Calculated properties

rev-vdW-DF2 predicts that Ti(C2H4)F3 on the γ-TiAl(110) surface terminated by Al has a minimum Ti-Ti bond length between adsorbate and surface of 2.66 Å, a nearest-neighbour Ti_ads–Al_surf distance of 2.71 Å, a nearest-neighbour C_ads–Al_surf distance of 2.07 Å, a nearest-neighbour F_ads–Al_surf distance of 1.85 Å, a length of the Ti–C bond in the adsorbed state of 2.34 Å and a d_C–C of the adsorbed species of 1.54 Å.